## 4H-SiC(000-1):H (one H per top C atom) following adsorption of 6.1 O per square nanometre, 0.98 nm² cell
rev-vdW-DF2//r2SCAN+rVV10 results
remark: a rebuilt layer, which a real surface needn't reach; on the hexagonally stacked one of this polytype's two terraces; r2SCAN+rVV10 missed its lab check on level shifts; this coverage is unstable against its neighbours, or a lower structure was missed
shift of the vacuum level from the unmodified surface, relative to the potential deep in the slab: 0.20 eV

## tungsten disilicide (No. 139), fluorine trapped by the silicon vacancy, F next to 1 W and 4 Si
r2SCAN results
q<sub>Bader</sub>(F): -0.79 e
V<sub>Bader</sub>(F): 9.4 Å3